Within r2SCAN+U, Sr4Fe3MoO12 (P4/mmm) is found to have a mean atomic volume of 12 Å³/atom.